First-principles data

According to DFT (r2SCAN), GeIrS in P2_1/c, no. 14 has a net magnetic moment μ of 0.00 μ_B/atom.
According to DFT (r2SCAN), Cs2ZnSiTe4 in C2 has a net magnetic moment μ of 0.00 μ_B/atom.
According to DFT (r2SCAN), intermetallic Rh3Sn in I4/mmm, no. 139 has a net magnetic moment μ of 0.22 μ_B/atom.
At the DFT (r2SCAN) level, MgPt(CN)2 in R-3m, no. 166 shows a net magnetic moment μ of 0.00 μ_B/atom.
At the DFT (PBE) level, cubic ReO3 in Pm-3m shows a net magnetic moment μ of 0.00 μ_B/atom.
At the r²SCAN+D4 level, C2NS2Br3 in Cm shows a net magnetic moment μ of 0.00 μ_B/atom.
According to DFT (r2SCAN), intermetallic Pt3Sn2Bi2 in P6_3/mmc, no. 194 has a net magnetic moment μ of 0.00 μ_B/atom.
At the DFT (r2SCAN) level, yttrium manganese silicide (YMnSi) in Pnma, no. 62 shows a net magnetic moment μ of 0.00 μ_B/atom.
According to r²SCAN+rVV10, RbCuSb2Te4 in P2/m, no. 10 has a net magnetic moment μ of 0.00 μ_B/atom.
At the DFT (r2SCAN) level, Ni4SnAsP2 in Pmn2_1, no. 31 shows a net magnetic moment μ of 0.00 μ_B/atom.
At the DFT (PBE) level, ZrTa4C5 in I4/m shows a net magnetic moment μ of 0.00 μ_B/atom.
According to DFT (r2SCAN), RhAsP in P2_1/c, no. 14 has a net magnetic moment μ of 0.00 μ_B/atom.
At the DFT (r2SCAN) level, Cu2Cr3SbSe8 in R-3m, no. 166 shows a net magnetic moment μ of 0.60 μ_B/atom.
According to DFT (r2SCAN), strontium europium ruthenium arsenide (SrEuRu4As4) in P4/mmm, no. 123 has a net magnetic moment μ of 0.69 μ_B/atom.
At the DFT (r2SCAN) level, barium cobalt oxide (Ba4CoO5) in Immm, no. 71 (remark: the magnetic order is undecided) shows a net magnetic moment μ of 0.15 μ_B/atom.
At the DFT (PBE) level, indium phosphate in I-4, no. 82 shows a net magnetic moment μ of 0.00 μ_B/atom.
According to DFT (r2SCAN), RaMn2Bi2 in Pnma has a net magnetic moment μ of 0.00 μ_B/atom.
According to r²SCAN+U+rVV10, (NO2)CoNF4 in P-1 has a net magnetic moment μ of 0.00 μ_B/atom.
According to DFT (r2SCAN), Sc2MnFeSi2 in Pmc21 has a net magnetic moment μ of 0.00 μ_B/atom.
At the DFT (PBE) level, rubidium lithium selenide (RbLiSe) in P4/nmm, no. 129 shows a net magnetic moment μ of 0.00 μ_B/atom.
At the DFT (r2SCAN) level, manganese vanadium oxide (Mn2VO4) in C2/m, no. 12 shows a net magnetic moment μ of 0.00 μ_B/atom.
According to DFT (r2SCAN), Na2FeIO6 in P2_1/c, no. 14 has a net magnetic moment μ of 0.00 μ_B/atom.
According to r²SCANh, Cd3BeS4 in I-42m has a net magnetic moment μ of 0.00 μ_B/atom.
At the DFT (r2SCAN) level, A-type dysprosia (remark: 4f moments left out) shows a net magnetic moment μ of 0.00 μ_B/atom.
According to DFT (r2SCAN), zirconium tin nitride (ZrSnN2) in R3m, no. 160 has a net magnetic moment μ of 0.00 μ_B/atom.
According to DFT (r2SCAN), YCrO2S in Imma, no. 74 has a net magnetic moment μ of 0.00 μ_B/atom.
At the r²SCAN+U level, silver molybdenum fluoride (AgMoF8) in P31c, no. 159 shows a net magnetic moment μ of 0.00 μ_B/atom.
At the r²SCAN+rVV10 level, Cs2S2O3·H2O in C2/m, no. 12 shows a net magnetic moment μ of 0.00 μ_B/atom.
According to DFT (r2SCAN), BaSr5O6 in Cmmm has a net magnetic moment μ of 0.00 μ_B/atom.
According to DFT (r2SCAN), intermetallic Hf6Ta2Ni2Al9 in P-6m2, no. 187 has a net magnetic moment μ of 0.11 μ_B/atom.
At the DFT (r2SCAN) level, barium lanthanum ruthenium oxide (BaLaRu2O6) in R32, no. 155 shows a net magnetic moment μ of 0.30 μ_B/atom.
At the hybrid DFT (HSE06) level, ordered Sc0.5Al0.5N in P6_3mc, no. 186 shows a net magnetic moment μ of 0.00 μ_B/atom.